At the PBEsol + Boltzmann transport with a constant mean free path level, hexagonal Lu5In3 in #193 (r2SCAN lattice parameters and atomic positions) (remark: the same calculation in r2SCAN missed its lab check; a lower, magnetic state may exist) shows an apparent carrier concentration from the magnitude of the mean Hall coefficient at 295 K of 2.00 ×10²² cm⁻³ and a Hall mobility μ_H at 295 K per nanometer of mean free path of 1.23 cm² V⁻¹ s⁻¹. At the LAK + Boltzmann transport with a constant mean free path level, CaNiIn4 in Cmcm (r2SCAN structure, axes a < c < b) (remark: the same calculation in r2SCAN missed its lab check) shows an apparent carrier concentration from the magnitude of the mean Hall coefficient at 295 K of 3.20 ×10²² cm⁻³ and a Hall mobility μ_H at 295 K per nanometer of mean free path of 1.19 cm² V⁻¹ s⁻¹. At the PBEsol + Boltzmann transport with a constant mean free path level, tetragonal Hf2Cd in #139 (r2SCAN lattice parameters and atomic positions) (remark: the same calculation in r2SCAN missed its lab check) shows an apparent carrier concentration from the magnitude of the mean Hall coefficient at 295 K of 1.37 ×10²² cm⁻³ and a Hall mobility μ_H at 295 K per nanometer of mean free path of 2.86 cm² V⁻¹ s⁻¹. According to HSE06 + Boltzmann transport with a constant mean free path, tetragonal YB4 in #127 (r2SCAN lattice parameters and atomic positions) (remark: the same calculation in r2SCAN missed its lab check; so anisotropic that a polycrystal's value can lie far from the mean) has an apparent carrier concentration from the magnitude of the mean Hall coefficient at 295 K of 0.981 ×10²² cm⁻³ and a Hall mobility μ_H at 295 K per nanometer of mean free path of 1.99 cm² V⁻¹ s⁻¹. At the LAK + Boltzmann transport with a constant mean free path level, cubic Pt2ZrIn in #225 (r2SCAN lattice parameters and atomic positions) (remark: the same calculation in r2SCAN missed its lab check; the lattice has imaginary phonons at 295 K in one or more functionals) shows an apparent carrier concentration from the magnitude of the mean Hall coefficient at 295 K of 96.7 ×10²² cm⁻³ and a Hall mobility μ_H at 295 K per nanometer of mean free path of 0.0649 cm² V⁻¹ s⁻¹. At the r2SCAN + spin-orbit coupling + Boltzmann transport with a constant mean free path level, tetragonal La2MgNi2 in #127 (r2SCAN lattice parameters and atomic positions) (remark: the same calculation in r2SCAN missed its lab check) shows an apparent carrier concentration from the magnitude of the mean Hall coefficient at 295 K of 5.61 ×10²² cm⁻³ and a Hall mobility μ_H at 295 K per nanometer of mean free path of 0.630 cm² V⁻¹ s⁻¹. According to HSE06 + Boltzmann transport with a constant mean free path, C49 ZrSi2 (r2SCAN-relaxed structure, c < a < b) (remark: the same calculation in r2SCAN missed its lab check; so anisotropic that a polycrystal's value can lie far from the mean) has an apparent carrier concentration from the magnitude of the mean Hall coefficient at 295 K of 0.425 ×10²² cm⁻³ and a Hall mobility μ_H at 295 K per nanometer of mean free path of 6.07 cm² V⁻¹ s⁻¹. According to r2SCAN + Boltzmann transport with a constant mean free path, BaNi2P4 in Immm (r2SCAN structure, axes a < b < c) (remark: this method missed its lab check) has an apparent carrier concentration from the magnitude of the mean Hall coefficient at 295 K of 1.43 ×10²² cm⁻³ and a Hall mobility μ_H at 295 K per nanometer of mean free path of 1.91 cm² V⁻¹ s⁻¹. According to LAK + Boltzmann transport with a constant mean free path, cubic Mg4Rh7P6 in #229 (r2SCAN lattice parameters and atomic positions) (remark: the same calculation in r2SCAN missed its lab check) has an apparent carrier concentration from the magnitude of the mean Hall coefficient at 295 K of 0.577 ×10²² cm⁻³ and a Hall mobility μ_H at 295 K per nanometer of mean free path of 3.47 cm² V⁻¹ s⁻¹. At the r2SCAN + Boltzmann transport with a constant mean free path level, B33 ZrNi in Cmcm (r2SCAN structure, axes a < c < b) (remark: this method missed its lab check; the lattice has imaginary phonons at 295 K in one or more functionals; the bands' parts of the mean Hall coefficient nearly cancel, so unequal scattering could change even its sign) shows an apparent carrier concentration from the magnitude of the mean Hall coefficient at 295 K of 23.9 ×10²² cm⁻³ and a Hall mobility μ_H at 295 K per nanometer of mean free path of 0.164 cm² V⁻¹ s⁻¹. At the PBEsol + Boltzmann transport with a constant mean free path level, BaRhGe3 in I4mm (r2SCAN structure) (remark: the same calculation in r2SCAN missed its lab check) shows an apparent carrier concentration from the magnitude of the mean Hall coefficient at 295 K of 18.1 ×10²² cm⁻³ and a Hall mobility μ_H at 295 K per nanometer of mean free path of 0.172 cm² V⁻¹ s⁻¹. At the LAK + Boltzmann transport with a constant mean free path level, TiNi2Cu in Pmmn (r2SCAN structure, axes a < c < b) (remark: the same calculation in r2SCAN missed its lab check; so anisotropic that a polycrystal's value can lie far from the mean) shows an apparent carrier concentration from the magnitude of the mean Hall coefficient at 295 K of 7.75 ×10²² cm⁻³ and a Hall mobility μ_H at 295 K per nanometer of mean free path of 0.678 cm² V⁻¹ s⁻¹. According to PBEsol + Boltzmann transport with a constant mean free path, orthorhombic YAuAl in #62 (r2SCAN-relaxed structure, b < a < c) (remark: the same calculation in r2SCAN missed its lab check; so anisotropic that a polycrystal's value can lie far from the mean) has an apparent carrier concentration from the magnitude of the mean Hall coefficient at 295 K of 4.17 ×10²² cm⁻³ and a Hall mobility μ_H at 295 K per nanometer of mean free path of 0.822 cm² V⁻¹ s⁻¹. According to PBEsol + Boltzmann transport with a constant mean free path, Ti5Ge3 in P63/mcm (r2SCAN structure) (remark: the same calculation in r2SCAN missed its lab check) has an apparent carrier concentration from the magnitude of the mean Hall coefficient at 295 K of 12.1 ×10²² cm⁻³ and a Hall mobility μ_H at 295 K per nanometer of mean free path of 0.223 cm² V⁻¹ s⁻¹. At the PBEsol + Boltzmann transport with a constant mean free path level, La7Os4C9 in C2/m (r2SCAN structure, axes b < c < a) (remark: the same calculation in r2SCAN missed its lab check) shows an apparent carrier concentration from the magnitude of the mean Hall coefficient at 295 K of 0.529 ×10²² cm⁻³ and a Hall mobility μ_H at 295 K per nanometer of mean free path of 2.33 cm² V⁻¹ s⁻¹. At the PBEsol + Boltzmann transport with a constant mean free path level, RhBi2 in P-1 (r2SCAN structure, axes a < b < c) (remark: the same calculation in r2SCAN missed its lab check; without dispersion, so weakly bound layers or chains may lie too far apart) shows an apparent carrier concentration from the magnitude of the mean Hall coefficient at 295 K of 0.704 ×10²² cm⁻³ and a Hall mobility μ_H at 295 K per nanometer of mean free path of 1.32 cm² V⁻¹ s⁻¹.